DFT results

With r2SCAN on HSE06 geometries, we obtain for the complex formed by an indium substitutional and interstitial iron in c-Si (charge 0, spin 3/2, about C2v symmetry, nucleus: Si with 4 Si at 2.35 to 2.36 Å, 4.57 Å from the atom with the most spin, mean of 2 alike) a ∫(ρ↑ − ρ↓) dV over the atom's Voronoi cell of 0.005 electrons.